Computed values

Mn2AsPS6, ultrathin sheet; DFT (r2SCAN) (remark: doubtful: the result may owe much to the strain of another method's geometry); magnetic moment: 0.80 μB per atom
Ti3WCN [#44], (010) face, 4.3 Å film; r2SCAN+SOC (remark: doubtful: it includes the strain energy of another functional's geometry); surface energy per unit area: 2.02 J/m2